Computed values

At the DFT (r2SCAN) level, the (10-1) Ni₅LiO₆ surface in C2/m, #12 shows a γ_surf of 1.0 J m-2.
According to vdW-DF-cx, Er₃O₃SeCl in P4/nmm, #129 (remark: 4f moments left out) has a net magnetic moment μ of 0.0 Bohr magnetons per atom.